Crystal & Symmetry & Case & Functional & Remark & Result \\
\hline
tetragonal NaFeP(100) surface & P4/nmm & 11.3 Å thick film & DFT-HSE06 & doubtful: it includes the strain energy of another functional's geometry & specific surface energy -0.93 J m⁻² \\
Cr$_2$TeO$_6$ & - & (001)-oriented film, slab thickness of about 9 Å & DFT-r2SCAN & - & magnetization M 0.44 μ_B/atom \\
trigonal Hf$_2$TaSnS$_8$ & P3m1 & La$_{\mathrm{Hf}}$ defect (site 2 of 2), 1 out of 8 & optB88-vdW & - & average DOS within approximately ±0.4 eV of the Fermi level 0.276 states/eV per atom \\
trigonal Hf$_2$TaS$_4$Se$_2$ & P$\bar{3}$m1 & Cl$_{\mathrm{S}}$ defect (site 2 of 2), 1 out of 16 & r2SCAN+D3(BJ) & - & average DOS within approximately ±0.4 eV of the Fermi level 0.321 states/eV per atom \\
orthorhombic In$_2$GaAl$_4$P$_7$ & Imm2 & - & GW (G0W0@r2SCAN) & - & calculated widest band gap in the vicinity of the Fermi level 2.042 eV; calculated HOMO-LUMO gap 2.042 eV \\
KAgOsCl6 & P312 & Se substituting for Cl, 1 in 18 & DFT-r2SCAN & doubtful: the cells may differ in a second way, such as a distortion that only some of them made, so their differences needn't come from the stated change & energy of substitution 1.34 eV \\
Ta6WMo & I4/mmm & (100) surface, 11.4 Å film & SOGGA & doubtful: it includes the strain energy of another functional's geometry & specific surface energy 2.92 J m⁻² \\
K4AgCl5 & I4 & - & PBEsol+D3 & - & electron band mass 0.50 mₑ \\
cubic MgY$_2$Ag & Fm$\bar{3}$m & neutral V$_{\mathrm{Ag}}$ defect, vs. pure elements, 32 atoms/cell & DFT-HSE06 & doubtful: it includes the strain energy of another functional's geometry & formation enthalpy 2.03 eV \\
monoclinic Ni$_3$Se$_4$O$_{10}$Cl$_2$ & C2/m & Fe$_{\mathrm{Ni}}$ defect (site 1 of 2), 16.7% Fe doping & r2SCAN+rVV10 & not the ground state; doubtful & calculated widest band gap in the vicinity of the Fermi level 1.454 eV \\
monoclinic InAl$_2$As$_3$(010) surface & Cc & 6.2 Å thick film & DFT-PBEsol & - & calculated bandgap energy 0.40 eV \\
layered antiperovskite Li$_7$O$_2$Br$_3$ & I4/mmm & neutral V$_{\mathrm{Br}}$ defect (12-fold site), 24-atom simulation cell & DFT-HSE06 & - & mean outward relaxation of the nearest neighbours around the defect -0.031 Å; maximum host-atom displacement Δr$_{max}$ 0.055 Å \\